Relaxed structures from a DFT study of the reaction O-H* + SiH2(NEt2)2 → O-SiH2(NEt2)* + HNEt2 (first ligand exchange) on hydroxylated wurtzite ZnO(10-10), with 3.0 terminal OH, 3.0 bridging OH and 3.0 H2O per nm²

They can include metastable forms and reference structures, such as a clean host or a free molecule. Learned potentials proposed many of the starting structures, and made any amorphous part.

A slab (C4H43NO80SiZn64), relaxed in r2SCAN+rVV10 with the first 88 atoms held:
193
Lattice="12.9027 0 0 0 10.3924 0 0 0 32.5" pbc="T T F"
H 1.854 4.167 6.003
H 8.318 4.17 6.008
H 1.847 9.373 6
H 8.319 9.37 6.008
H 6.069 4.037 6.57
H 12.515 4.037 6.569
H 6.075 9.238 6.571
H 12.517 9.236 6.568
O 1.286 4.003 6.761
O 5.088 4.026 6.765
O 7.744 4.007 6.762
O 11.533 4.026 6.764
O 1.282 9.206 6.76
O 5.092 9.226 6.764
O 7.747 9.205 6.763
O 11.533 9.224 6.76
H 4.942 3.122 7.176
H 11.389 3.121 7.174
H 4.946 8.321 7.171
H 11.388 8.32 7.169
H 1.544 2.453 7.562
H 7.999 2.456 7.565
H 1.546 7.647 7.561
H 8.002 7.651 7.565
O 4.84 1.925 8.349
O 11.291 1.925 8.347
Zn 1.596 5.087 8.326
Zn 8.048 5.091 8.327
O 4.841 7.121 8.347
O 11.292 7.121 8.347
Zn 1.595 10.286 8.326
Zn 8.048 10.287 8.33
Zn 4.858 0.016 8.388
Zn 11.307 0.016 8.384
O 1.598 1.899 8.387
O 8.049 1.902 8.389
Zn 4.857 5.212 8.388
Zn 11.308 5.212 8.388
O 1.599 7.095 8.386
O 8.051 7.097 8.39
Zn 3.285 2.573 9.286
Zn 6.37 2.577 9.334
Zn 9.738 2.574 9.289
Zn 12.822 2.575 9.333
O 3.223 4.545 9.29
O 9.675 4.546 9.292
Zn 3.287 7.769 9.285
Zn 6.372 7.772 9.333
Zn 9.739 7.77 9.288
Zn 12.823 7.772 9.332
O 3.223 9.742 9.289
O 9.676 9.742 9.292
O 0.008 4.541 9.365
O 6.46 4.542 9.366
O 0.007 9.737 9.365
O 6.46 9.737 9.367
O 3.217 1.942 11.145
O 9.669 1.943 11.146
O 3.217 7.139 11.144
O 9.669 7.139 11.147
O 0 1.941 11.18
O 6.451 1.942 11.181
Zn 0.002 5.164 11.217
Zn 3.221 5.161 11.169
Zn 6.453 5.164 11.218
Zn 9.673 5.161 11.171
O 0 7.138 11.18
O 6.451 7.138 11.181
Zn 0.001 10.359 11.217
Zn 3.221 10.357 11.169
Zn 6.452 10.36 11.218
Zn 9.673 10.357 11.171
Zn 1.617 2.58 12.08
Zn 4.825 2.575 12.082
Zn 8.068 2.58 12.08
Zn 11.278 2.576 12.082
O 1.624 4.546 12.136
O 4.824 4.545 12.131
O 8.075 4.546 12.136
O 11.277 4.545 12.132
Zn 1.617 7.776 12.079
Zn 4.826 7.771 12.081
Zn 8.068 7.777 12.08
Zn 11.279 7.772 12.082
O 1.623 9.742 12.136
O 4.824 9.74 12.131
O 8.075 9.743 12.136
O 11.276 9.74 12.132
O 8.051 7.159 13.948
O 1.594 1.962 13.952
O 4.839 1.959 13.954
O 8.052 1.962 13.95
O 11.297 1.958 13.956
Zn 1.604 5.191 13.989
Zn 4.836 5.185 13.982
Zn 8.063 5.191 13.986
Zn 11.296 5.184 13.985
O 1.594 7.16 13.956
O 4.833 7.157 13.956
O 11.303 7.157 13.961
Zn 1.605 10.384 13.992
Zn 4.833 10.379 13.985
Zn 8.06 10.387 13.988
Zn 11.298 10.377 13.987
Zn 3.214 2.583 14.873
Zn 6.449 2.578 14.906
Zn 9.671 2.583 14.874
Zn 12.899 2.58 14.921
O 0.002 4.559 14.937
O 3.218 4.556 14.902
O 6.453 4.555 14.911
O 9.675 4.555 14.9
Zn 0.002 7.772 14.938
Zn 3.211 7.781 14.884
Zn 6.447 7.781 14.899
Zn 9.671 7.78 14.87
O 0.004 9.751 14.94
O 3.217 9.753 14.911
O 6.451 9.757 14.922
O 9.674 9.752 14.9
O 3.21 1.953 16.717
O 9.661 1.959 16.721
Zn 3.295 5.202 16.744
Zn 9.751 5.19 16.746
O 3.205 7.164 16.736
O 9.655 7.155 16.715
Zn 9.75 10.388 16.745
O 6.447 1.964 16.782
O 12.895 1.957 16.796
Zn 6.391 5.189 16.763
Zn 12.828 5.19 16.798
O 0.003 7.163 16.825
O 6.444 7.16 16.77
Zn 3.294 10.382 16.761
Zn 6.379 10.386 16.781
Zn 12.836 10.375 16.802
Zn 4.816 2.635 17.681
Zn 11.264 2.629 17.703
O 1.62 4.511 17.685
O 4.838 4.542 17.707
O 8.067 4.513 17.681
O 11.278 4.537 17.735
Zn 8.063 7.708 17.74
Zn 4.825 7.833 17.69
Zn 11.254 7.827 17.705
O 1.62 9.7 17.715
O 4.835 9.741 17.738
O 8.067 9.712 17.685
O 11.276 9.736 17.737
Zn 1.622 2.503 17.75
Zn 8.07 2.508 17.754
Zn 1.629 7.691 17.813
H 1.682 5.036 18.521
H 8.101 5.072 18.504
H 8.114 10.264 18.511
H 1.66 10.221 18.554
H 4.796 5.699 18.844
H 11.164 0.541 18.915
H 4.743 0.572 18.93
H 11.126 5.739 18.928
O 8.367 1.425 19.321
O 11.016 1.446 19.323
O 1.947 1.477 19.342
O 4.595 1.48 19.322
O 4.661 6.599 19.286
O 8.317 6.616 19.308
O 10.943 6.646 19.308
O 1.95 6.595 19.375
H 3.611 1.496 19.518
H 10.032 1.46 19.512
H 3.685 6.601 19.477
H 9.954 6.647 19.484
H 7.796 1.596 20.074
H 1.385 1.687 20.093
H 7.732 6.779 20.052
H 3.52 9.357 20.082
H 12.057 8.541 20.51
H 12.746 10.156 20.607
Si 1.376 6.923 20.874
H 0.076 6.241 21.081
N 1.136 8.603 21.144
C 12.699 9.184 21.118
C 3.54 9.219 21.167
H 3.911 8.214 21.373
H 1.871 0.097 21.597
H 4.257 9.929 21.584
H 2.382 6.416 21.847
C 2.159 9.445 21.759
H 11.076 9.814 22.4
C 12.068 9.365 22.493
H 2.203 9.301 22.849
H 11.967 8.401 22.996
H 12.671 10.019 23.126

A slab (C4H43NO80SiZn64), relaxed in r2SCAN+rVV10 with the first 88 atoms held:
193
Lattice="12.9027 0 0 0 10.3924 0 0 0 32.5" pbc="T T F"
H 1.854 4.167 6.003
H 8.318 4.17 6.008
H 1.847 9.373 6
H 8.319 9.37 6.008
H 6.069 4.037 6.57
H 12.515 4.037 6.569
H 6.075 9.238 6.571
H 12.517 9.236 6.568
O 1.286 4.003 6.761
O 5.088 4.026 6.765
O 7.744 4.007 6.762
O 11.533 4.026 6.764
O 1.282 9.206 6.76
O 5.092 9.226 6.764
O 7.747 9.205 6.763
O 11.533 9.224 6.76
H 4.942 3.122 7.176
H 11.389 3.121 7.174
H 4.946 8.321 7.171
H 11.388 8.32 7.169
H 1.544 2.453 7.562
H 7.999 2.456 7.565
H 1.546 7.647 7.561
H 8.002 7.651 7.565
O 4.84 1.925 8.349
O 11.291 1.925 8.347
Zn 1.596 5.087 8.326
Zn 8.048 5.091 8.327
O 4.841 7.121 8.347
O 11.292 7.121 8.347
Zn 1.595 10.286 8.326
Zn 8.048 10.287 8.33
Zn 4.858 0.016 8.388
Zn 11.307 0.016 8.384
O 1.598 1.899 8.387
O 8.049 1.902 8.389
Zn 4.857 5.212 8.388
Zn 11.308 5.212 8.388
O 1.599 7.095 8.386
O 8.051 7.097 8.39
Zn 3.285 2.573 9.286
Zn 6.37 2.577 9.334
Zn 9.738 2.574 9.289
Zn 12.822 2.575 9.333
O 3.223 4.545 9.29
O 9.675 4.546 9.292
Zn 3.287 7.769 9.285
Zn 6.372 7.772 9.333
Zn 9.739 7.77 9.288
Zn 12.823 7.772 9.332
O 3.223 9.742 9.289
O 9.676 9.742 9.292
O 0.008 4.541 9.365
O 6.46 4.542 9.366
O 0.007 9.737 9.365
O 6.46 9.737 9.367
O 3.217 1.942 11.145
O 9.669 1.943 11.146
O 3.217 7.139 11.144
O 9.669 7.139 11.147
O 0 1.941 11.18
O 6.451 1.942 11.181
Zn 0.002 5.164 11.217
Zn 3.221 5.161 11.169
Zn 6.453 5.164 11.218
Zn 9.673 5.161 11.171
O 0 7.138 11.18
O 6.451 7.138 11.181
Zn 0.001 10.359 11.217
Zn 3.221 10.357 11.169
Zn 6.452 10.36 11.218
Zn 9.673 10.357 11.171
Zn 1.617 2.58 12.08
Zn 4.825 2.575 12.082
Zn 8.068 2.58 12.08
Zn 11.278 2.576 12.082
O 1.624 4.546 12.136
O 4.824 4.545 12.131
O 8.075 4.546 12.136
O 11.277 4.545 12.132
Zn 1.617 7.776 12.079
Zn 4.826 7.771 12.081
Zn 8.068 7.777 12.08
Zn 11.279 7.772 12.082
O 1.623 9.742 12.136
O 4.824 9.74 12.131
O 8.075 9.743 12.136
O 11.276 9.74 12.132
O 8.051 7.158 13.948
O 1.597 1.963 13.953
O 4.84 1.96 13.956
O 8.051 1.963 13.952
O 11.298 1.958 13.957
Zn 1.606 5.191 13.989
Zn 4.837 5.185 13.983
Zn 8.061 5.19 13.987
Zn 11.296 5.183 13.984
O 1.595 7.16 13.955
O 4.835 7.157 13.956
O 11.302 7.157 13.961
Zn 1.606 10.386 13.99
Zn 4.836 10.38 13.983
Zn 8.06 10.388 13.987
Zn 11.299 10.377 13.986
Zn -0.001 2.58 14.921
Zn 3.216 2.586 14.876
Zn 6.449 2.579 14.91
Zn 9.672 2.582 14.873
O 0.004 4.559 14.936
O 3.219 4.559 14.907
O 6.452 4.556 14.918
O 9.674 4.554 14.898
Zn 0.002 7.775 14.932
Zn 3.212 7.782 14.88
Zn 6.448 7.78 14.9
Zn 9.67 7.78 14.867
O 0.005 9.753 14.939
O 3.219 9.754 14.908
O 6.452 9.756 14.922
O 9.674 9.751 14.897
O 3.212 1.963 16.723
O 9.661 1.958 16.721
Zn 9.747 5.187 16.744
O 3.207 7.161 16.731
O 9.652 7.151 16.713
Zn 9.748 10.387 16.741
O -0.001 1.958 16.798
O 6.45 1.967 16.788
Zn 3.301 5.199 16.75
Zn 6.387 5.186 16.773
Zn 12.829 5.193 16.795
O 0.004 7.165 16.821
O 6.448 7.157 16.77
Zn 3.298 10.391 16.754
Zn 6.384 10.389 16.78
Zn 12.837 10.376 16.802
Zn 4.819 2.632 17.698
Zn 11.267 2.628 17.699
O 1.62 4.521 17.696
O 4.837 4.541 17.724
O 8.067 4.511 17.688
O 11.278 4.534 17.726
Zn 8.064 7.706 17.746
Zn 4.827 7.837 17.677
Zn 11.248 7.82 17.697
O 1.625 9.71 17.71
O 4.836 9.742 17.73
O 8.068 9.71 17.685
O 11.273 9.732 17.728
Zn 1.622 2.508 17.76
Zn 8.073 2.506 17.759
Zn 1.632 7.701 17.795
H 1.673 5.042 18.532
H 8.105 5.071 18.509
H 1.678 10.243 18.542
H 8.118 10.264 18.51
H 4.745 0.55 18.918
H 11.175 0.54 18.905
H 4.785 5.727 18.871
H 11.136 5.725 18.916
O 8.38 1.417 19.322
O 11.031 1.443 19.319
O 1.965 1.465 19.335
O 4.6 1.454 19.323
O 4.657 6.632 19.293
O 8.328 6.617 19.313
O 10.963 6.631 19.304
O 1.948 6.67 19.392
H 3.613 1.473 19.507
H 10.049 1.456 19.512
H 9.977 6.637 19.49
H 3.683 6.654 19.487
H 12.61 8.492 19.753
H 7.807 1.579 20.076
H 1.444 1.657 20.118
H 7.745 6.782 20.059
H 0.126 10.049 20.419
C 12.765 9.021 20.699
Si 1.415 6.782 20.932
H 10.65 9.426 20.858
H 0.282 5.818 21.061
N 0.979 8.379 21.381
C 11.455 9.019 21.476
H 2.605 0.142 21.715
H 11.188 8.002 21.765
H 2.501 6.393 21.872
H 1.001 0.698 22.229
H 11.52 9.635 22.375
C 1.841 0.048 22.489
C 1.4 8.99 22.637
H 2.233 8.4 23.026
H 2.251 0.415 23.431
H 0.604 8.934 23.392

A slab (C4H43NO80SiZn64), relaxed in r2SCAN+rVV10 with the first 88 atoms held:
193
Lattice="12.9027 0 0 0 10.3924 0 0 0 32.5" pbc="T T F"
H 1.854 4.167 6.003
H 8.318 4.17 6.008
H 1.847 9.373 6
H 8.319 9.37 6.008
H 6.069 4.037 6.57
H 12.515 4.037 6.569
H 6.075 9.238 6.571
H 12.517 9.236 6.568
O 1.286 4.003 6.761
O 5.088 4.026 6.765
O 7.744 4.007 6.762
O 11.533 4.026 6.764
O 1.282 9.206 6.76
O 5.092 9.226 6.764
O 7.747 9.205 6.763
O 11.533 9.224 6.76
H 4.942 3.122 7.176
H 11.389 3.121 7.174
H 4.946 8.321 7.171
H 11.388 8.32 7.169
H 1.544 2.453 7.562
H 7.999 2.456 7.565
H 1.546 7.647 7.561
H 8.002 7.651 7.565
O 4.84 1.925 8.349
O 11.291 1.925 8.347
Zn 1.596 5.087 8.326
Zn 8.048 5.091 8.327
O 4.841 7.121 8.347
O 11.292 7.121 8.347
Zn 1.595 10.286 8.326
Zn 8.048 10.287 8.33
Zn 4.858 0.016 8.388
Zn 11.307 0.016 8.384
O 1.598 1.899 8.387
O 8.049 1.902 8.389
Zn 4.857 5.212 8.388
Zn 11.308 5.212 8.388
O 1.599 7.095 8.386
O 8.051 7.097 8.39
Zn 3.285 2.573 9.286
Zn 6.37 2.577 9.334
Zn 9.738 2.574 9.289
Zn 12.822 2.575 9.333
O 3.223 4.545 9.29
O 9.675 4.546 9.292
Zn 3.287 7.769 9.285
Zn 6.372 7.772 9.333
Zn 9.739 7.77 9.288
Zn 12.823 7.772 9.332
O 3.223 9.742 9.289
O 9.676 9.742 9.292
O 0.008 4.541 9.365
O 6.46 4.542 9.366
O 0.007 9.737 9.365
O 6.46 9.737 9.367
O 3.217 1.942 11.145
O 9.669 1.943 11.146
O 3.217 7.139 11.144
O 9.669 7.139 11.147
O 0 1.941 11.18
O 6.451 1.942 11.181
Zn 0.002 5.164 11.217
Zn 3.221 5.161 11.169
Zn 6.453 5.164 11.218
Zn 9.673 5.161 11.171
O 0 7.138 11.18
O 6.451 7.138 11.181
Zn 0.001 10.359 11.217
Zn 3.221 10.357 11.169
Zn 6.452 10.36 11.218
Zn 9.673 10.357 11.171
Zn 1.617 2.58 12.08
Zn 4.825 2.575 12.082
Zn 8.068 2.58 12.08
Zn 11.278 2.576 12.082
O 1.624 4.546 12.136
O 4.824 4.545 12.131
O 8.075 4.546 12.136
O 11.277 4.545 12.132
Zn 1.617 7.776 12.079
Zn 4.826 7.771 12.081
Zn 8.068 7.777 12.08
Zn 11.279 7.772 12.082
O 1.623 9.742 12.136
O 4.824 9.74 12.131
O 8.075 9.743 12.136
O 11.276 9.74 12.132
O 1.596 1.963 13.952
O 4.842 1.962 13.957
O 8.049 1.963 13.953
O 11.292 1.96 13.957
Zn 1.605 5.192 13.988
Zn 4.839 5.182 13.984
Zn 8.061 5.191 13.989
Zn 11.292 5.182 13.985
O 1.596 7.161 13.953
O 4.846 7.154 13.954
O 8.054 7.159 13.953
O 11.293 7.154 13.956
Zn 1.606 10.386 13.989
Zn 4.843 10.382 13.982
Zn 8.06 10.386 13.99
Zn 11.29 10.379 13.985
Zn 3.215 2.584 14.873
Zn 6.45 2.579 14.916
Zn 9.668 2.583 14.879
Zn 12.898 2.58 14.915
O 0.003 4.558 14.933
O 3.218 4.557 14.905
O 6.453 4.556 14.924
O 9.673 4.556 14.906
Zn 3.22 7.784 14.865
Zn 6.452 7.778 14.911
Zn 9.672 7.778 14.884
Zn 12.896 7.776 14.917
O 0 9.754 14.927
O 3.223 9.755 14.9
O 6.452 9.755 14.929
O 9.671 9.751 14.903
Zn 3.303 0.002 16.745
O 3.208 1.967 16.723
O 9.657 1.955 16.725
Zn 3.297 5.194 16.747
O 3.223 7.156 16.712
O 9.669 7.158 16.733
O 6.444 1.963 16.794
O 12.895 1.965 16.793
Zn 6.39 5.189 16.78
Zn 9.751 5.194 16.752
Zn 12.824 5.188 16.791
O 6.452 7.161 16.786
O 12.894 7.157 16.794
Zn 6.384 10.383 16.789
Zn 9.749 10.382 16.751
Zn 12.829 10.382 16.787
Zn 4.814 2.631 17.698
Zn 11.261 2.624 17.704
O 1.619 4.526 17.711
O 4.834 4.539 17.723
O 8.068 4.513 17.693
O 11.28 4.532 17.735
Zn 1.627 7.704 17.724
Zn 4.823 7.83 17.693
Zn 11.274 7.828 17.734
O 1.625 9.717 17.67
O 4.831 9.739 17.739
O 8.067 9.71 17.697
O 11.281 9.736 17.732
Zn 1.615 2.503 17.76
Zn 8.071 2.507 17.763
Zn 8.075 7.704 17.762
H 8.112 5.072 18.516
H 1.661 10.251 18.507
H 8.117 10.265 18.52
H 1.656 5.035 18.55
H 4.72 0.547 18.907
H 11.186 0.535 18.921
H 4.745 5.698 18.853
H 11.16 5.719 18.918
O 1.929 1.435 19.328
O 4.574 1.449 19.322
O 8.374 1.422 19.327
O 11.035 1.44 19.326
O 4.629 6.602 19.29
O 8.353 6.615 19.326
O 11.009 6.623 19.326
O 1.902 6.761 19.385
H 10.054 1.45 19.521
H 3.59 1.462 19.516
H 3.666 6.637 19.525
H 10.028 6.636 19.521
H 1.343 1.572 20.076
H 7.809 1.592 20.085
H 7.773 6.78 20.074
H 3.294 9.124 20.076
H 0.365 8.525 20.268
Si 1.295 7.44 20.739
H 5.432 9.795 20.997
C 3.386 9.153 21.169
H 5.241 8.049 21.265
C 4.861 9.035 21.534
H 3.017 10.145 21.47
H 0.569 6.475 21.602
N 2.55 8.087 21.716
H 5.025 9.194 22.602
C 2.575 7.933 23.164
H 1.954 7.069 23.413
H 3.591 7.685 23.492
H 1.055 9.403 23.64
H 2.704 10.025 23.76
C 2.076 9.151 23.936
H 2.083 8.951 25.009

A slab (C4H43NO80SiZn64), relaxed in r2SCAN+rVV10 with the first 88 atoms held:
193
Lattice="12.9027 0 0 0 10.3924 0 0 0 32.5" pbc="T T F"
H 1.854 4.167 6.003
H 8.318 4.17 6.008
H 1.847 9.373 6
H 8.319 9.37 6.009
H 6.069 4.037 6.57
H 12.515 4.037 6.569
H 6.075 9.238 6.571
H 12.516 9.236 6.568
O 1.286 4.004 6.761
O 5.088 4.026 6.765
O 7.744 4.007 6.762
O 11.533 4.026 6.764
O 1.282 9.206 6.76
O 5.092 9.226 6.764
O 7.748 9.205 6.763
O 11.533 9.224 6.76
H 4.942 3.122 7.176
H 11.389 3.121 7.174
H 4.946 8.321 7.171
H 11.388 8.32 7.169
H 1.544 2.453 7.562
H 7.999 2.456 7.565
H 1.546 7.647 7.561
H 8.002 7.651 7.565
O 4.84 1.925 8.349
O 11.291 1.925 8.347
Zn 1.596 5.087 8.326
Zn 8.048 5.091 8.327
O 4.842 7.121 8.347
O 11.292 7.121 8.347
Zn 1.596 10.286 8.326
Zn 8.048 10.287 8.33
Zn 4.858 0.016 8.388
Zn 11.308 0.016 8.384
O 1.598 1.9 8.387
O 8.049 1.902 8.39
Zn 4.858 5.212 8.388
Zn 11.308 5.212 8.388
O 1.599 7.095 8.386
O 8.051 7.097 8.39
Zn 3.285 2.573 9.286
Zn 6.37 2.577 9.334
Zn 9.738 2.574 9.288
Zn 12.822 2.575 9.333
O 3.223 4.545 9.29
O 9.675 4.546 9.292
Zn 3.287 7.769 9.285
Zn 6.372 7.772 9.333
Zn 9.739 7.77 9.288
Zn 12.823 7.772 9.332
O 3.223 9.742 9.289
O 9.676 9.742 9.292
O 0.008 4.541 9.365
O 6.46 4.542 9.366
O 0.007 9.737 9.365
O 6.46 9.737 9.367
O 3.217 1.942 11.145
O 9.669 1.943 11.146
O 3.217 7.139 11.144
O 9.669 7.139 11.147
O 0 1.941 11.18
O 6.451 1.942 11.182
Zn 0.002 5.164 11.217
Zn 3.221 5.161 11.169
Zn 6.453 5.164 11.218
Zn 9.673 5.161 11.171
O 0 7.138 11.18
O 6.451 7.138 11.181
Zn 0.001 10.359 11.217
Zn 3.221 10.357 11.169
Zn 6.452 10.36 11.218
Zn 9.673 10.357 11.171
Zn 1.617 2.58 12.08
Zn 4.825 2.576 12.082
Zn 8.068 2.58 12.08
Zn 11.278 2.576 12.082
O 1.624 4.546 12.136
O 4.824 4.545 12.131
O 8.075 4.546 12.136
O 11.277 4.545 12.132
Zn 1.617 7.776 12.079
Zn 4.826 7.771 12.081
Zn 8.068 7.777 12.08
Zn 11.279 7.772 12.082
O 1.624 9.742 12.136
O 4.824 9.74 12.131
O 8.075 9.743 12.136
O 11.276 9.74 12.132
O 8.051 7.159 13.948
O 1.594 1.961 13.952
O 4.839 1.958 13.954
O 8.052 1.962 13.95
O 11.297 1.958 13.956
Zn 1.604 5.191 13.989
Zn 4.836 5.185 13.981
Zn 8.064 5.191 13.986
Zn 11.296 5.185 13.985
O 1.594 7.16 13.956
O 4.834 7.157 13.956
O 11.303 7.157 13.961
Zn 1.605 10.384 13.992
Zn 4.834 10.379 13.984
Zn 8.061 10.387 13.988
Zn 11.298 10.377 13.987
Zn 3.214 2.583 14.873
Zn 6.449 2.578 14.906
Zn 9.671 2.583 14.874
Zn 12.899 2.58 14.921
O 0.002 4.559 14.937
O 3.218 4.556 14.901
O 6.454 4.555 14.911
O 9.675 4.555 14.9
Zn 0.002 7.772 14.938
Zn 3.211 7.781 14.883
Zn 6.447 7.781 14.898
Zn 9.671 7.78 14.87
O 0.004 9.751 14.94
O 3.218 9.753 14.911
O 6.451 9.757 14.921
O 9.674 9.752 14.9
O 3.21 1.953 16.718
O 9.661 1.959 16.722
Zn 3.296 5.201 16.743
Zn 9.752 5.19 16.746
O 3.205 7.164 16.735
O 9.656 7.155 16.715
Zn 9.751 10.388 16.745
O 6.448 1.964 16.782
O 12.896 1.957 16.797
Zn 6.392 5.189 16.763
Zn 12.829 5.19 16.799
O 0.003 7.163 16.825
O 6.445 7.16 16.769
Zn 3.294 10.382 16.761
Zn 6.379 10.386 16.78
Zn 12.836 10.375 16.803
Zn 4.816 2.635 17.68
Zn 11.264 2.63 17.702
O 1.621 4.512 17.685
O 4.839 4.541 17.706
O 8.067 4.513 17.681
O 11.278 4.537 17.736
Zn 8.063 7.708 17.74
Zn 4.825 7.833 17.689
Zn 11.255 7.827 17.705
O 1.62 9.7 17.715
O 4.835 9.741 17.738
O 8.067 9.712 17.685
O 11.276 9.736 17.738
Zn 1.622 2.503 17.751
Zn 8.07 2.508 17.754
Zn 1.629 7.692 17.812
H 1.683 5.037 18.521
H 8.101 5.072 18.503
H 8.113 10.264 18.51
H 1.66 10.221 18.554
H 4.797 5.699 18.842
H 11.165 0.542 18.917
H 4.743 0.572 18.929
H 11.126 5.74 18.929
O 8.367 1.425 19.321
O 11.017 1.447 19.324
O 1.946 1.476 19.342
O 4.595 1.48 19.321
O 4.662 6.598 19.284
O 8.317 6.616 19.308
O 10.943 6.647 19.309
O 1.95 6.595 19.374
H 3.611 1.495 19.518
H 10.033 1.461 19.513
H 3.687 6.6 19.476
H 9.954 6.647 19.484
H 7.795 1.594 20.074
H 1.384 1.685 20.092
H 7.731 6.777 20.051
H 3.517 9.355 20.076
H 12.05 8.532 20.536
H 12.73 10.151 20.641
Si 1.377 6.919 20.873
H 0.077 6.237 21.081
N 1.136 8.599 21.146
C 12.696 9.173 21.142
C 3.54 9.216 21.161
H 3.91 8.21 21.365
H 1.872 0.094 21.597
H 4.258 9.925 21.577
H 2.386 6.41 21.844
C 2.161 9.442 21.758
C 12.08 9.337 22.526
H 11.084 9.777 22.45
H 2.209 9.297 22.847
H 11.993 8.367 23.022
H 12.685 9.989 23.158

A slab (C4H43NO80SiZn64), relaxed in r2SCAN+rVV10 with the first 88 atoms held:
193
Lattice="12.9027 0 0 0 10.3924 0 0 0 32.5" pbc="T T F"
H 1.854 4.167 6.003
H 8.318 4.17 6.008
H 1.847 9.373 6
H 8.319 9.37 6.008
H 6.069 4.037 6.57
H 12.515 4.037 6.569
H 6.075 9.238 6.571
H 12.517 9.236 6.568
O 1.286 4.003 6.761
O 5.088 4.026 6.765
O 7.744 4.007 6.762
O 11.533 4.026 6.764
O 1.282 9.206 6.76
O 5.092 9.226 6.764
O 7.747 9.205 6.763
O 11.533 9.224 6.76
H 4.942 3.122 7.176
H 11.389 3.121 7.174
H 4.946 8.321 7.171
H 11.388 8.32 7.169
H 1.544 2.453 7.562
H 7.999 2.456 7.565
H 1.546 7.647 7.561
H 8.002 7.651 7.565
O 4.84 1.925 8.349
O 11.291 1.925 8.347
Zn 1.596 5.087 8.326
Zn 8.048 5.091 8.327
O 4.841 7.121 8.347
O 11.292 7.121 8.347
Zn 1.595 10.286 8.326
Zn 8.048 10.287 8.33
Zn 4.858 0.016 8.388
Zn 11.307 0.016 8.384
O 1.598 1.899 8.387
O 8.049 1.902 8.389
Zn 4.857 5.212 8.388
Zn 11.308 5.212 8.388
O 1.599 7.095 8.386
O 8.051 7.097 8.39
Zn 3.285 2.573 9.286
Zn 6.37 2.577 9.334
Zn 9.738 2.574 9.289
Zn 12.822 2.575 9.333
O 3.223 4.545 9.29
O 9.675 4.546 9.292
Zn 3.287 7.769 9.285
Zn 6.372 7.772 9.333
Zn 9.739 7.77 9.288
Zn 12.823 7.772 9.332
O 3.223 9.742 9.289
O 9.676 9.742 9.292
O 0.008 4.541 9.365
O 6.46 4.542 9.366
O 0.007 9.737 9.365
O 6.46 9.737 9.367
O 3.217 1.942 11.145
O 9.669 1.943 11.146
O 3.217 7.139 11.144
O 9.669 7.139 11.147
O 0 1.941 11.18
O 6.451 1.942 11.181
Zn 0.002 5.164 11.217
Zn 3.221 5.161 11.169
Zn 6.453 5.164 11.218
Zn 9.673 5.161 11.171
O 0 7.138 11.18
O 6.451 7.138 11.181
Zn 0.001 10.359 11.217
Zn 3.221 10.357 11.169
Zn 6.452 10.36 11.218
Zn 9.673 10.357 11.171
Zn 1.617 2.58 12.08
Zn 4.825 2.575 12.082
Zn 8.068 2.58 12.08
Zn 11.278 2.576 12.082
O 1.624 4.546 12.136
O 4.824 4.545 12.131
O 8.075 4.546 12.136
O 11.277 4.545 12.132
Zn 1.617 7.776 12.079
Zn 4.826 7.771 12.081
Zn 8.068 7.777 12.08
Zn 11.279 7.772 12.082
O 1.623 9.742 12.136
O 4.824 9.74 12.131
O 8.075 9.743 12.136
O 11.276 9.74 12.132
O 8.051 7.149 13.934
O 1.61 1.963 13.953
O 4.839 1.962 13.957
O 8.046 1.965 13.951
O 11.288 1.957 13.952
Zn 1.627 5.197 13.987
Zn 4.845 5.173 13.997
Zn 8.043 5.183 13.995
Zn 11.282 5.187 13.976
O 4.826 7.148 13.96
O 1.626 7.166 13.969
O 11.29 7.158 13.953
Zn 1.624 10.384 13.989
Zn 4.833 10.38 13.986
Zn 8.056 10.391 13.987
Zn 11.285 10.379 13.982
Zn 3.226 2.609 14.879
Zn 6.447 2.58 14.928
Zn 9.662 2.579 14.874
Zn 12.9 2.578 14.887
O 0.004 4.556 14.902
O 3.217 4.584 14.949
O 6.452 4.553 14.946
O 9.673 4.55 14.895
Zn 0.001 7.787 14.872
Zn 6.447 7.777 14.896
Zn 9.65 7.783 14.86
O 3.22 9.722 14.906
O 0.004 9.76 14.92
O 6.452 9.756 14.91
O 9.671 9.755 14.907
Zn 3.242 7.749 14.951
O 3.217 1.934 16.707
O 9.662 1.968 16.726
Zn 9.721 5.185 16.735
Zn 12.817 5.185 16.737
O 9.654 7.146 16.7
O 6.474 7.17 16.735
Zn 3.319 10.362 16.742
Zn 9.731 0.003 16.755
Zn 12.818 0.01 16.769
O 6.466 1.929 16.788
O 12.876 1.979 16.771
Zn 3.353 5.207 16.82
Zn 6.362 5.218 16.827
O 12.887 7.156 16.754
Zn 6.393 10.346 16.781
O 3.224 7.172 16.861
Zn 11.231 7.852 17.608
Zn 1.625 2.466 17.7
Zn 4.833 2.598 17.689
Zn 11.255 2.645 17.696
O 1.599 4.501 17.681
O 4.846 4.485 17.731
O 8.074 4.514 17.703
O 11.282 4.563 17.73
Zn 1.588 7.751 17.678
O 1.604 9.734 17.692
O 4.835 9.738 17.729
O 8.079 9.687 17.699
O 11.283 9.749 17.73
Zn 8.063 2.509 17.768
Zn 8.046 7.658 17.783
Zn 4.909 7.816 17.896
H 8.165 5.073 18.522
H 8.121 10.231 18.526
H 1.656 10.297 18.513
H 1.568 4.868 18.576
H 11.205 5.703 18.791
H 4.724 0.502 18.876
H 11.188 0.562 18.916
O 1.892 1.448 19.311
O 4.597 1.407 19.312
O 8.412 1.44 19.334
O 11.045 1.464 19.326
H 5.175 5.999 19.335
O 8.519 6.625 19.335
O 11.149 6.615 19.262
H 3.628 1.443 19.522
H 10.056 1.475 19.515
H 10.182 6.671 19.544
H 0.011 6.881 19.548
O 0.994 6.903 19.484
O 5.323 6.94 19.498
H 1.251 1.583 20.013
H 7.802 6.713 19.976
H 7.851 1.605 20.096
H 3 6 20.61
H 3.96 8.318 20.581
H 3.041 9.832 20.605
Si 1.801 6.771 20.986
H 0.189 10.007 21.129
C 3.377 8.989 21.222
N 2.214 8.233 21.712
H 0.826 6.058 21.842
H 1.48 0.559 21.895
H 5.153 9.984 21.889
C 0.708 10.2 22.073
C 4.281 9.499 22.332
C 1.316 8.922 22.635
H 12.891 0.228 22.778
H 0.517 8.226 22.907
H 4.625 8.675 22.959
H 3.784 10.236 22.968
H 1.851 9.151 23.563
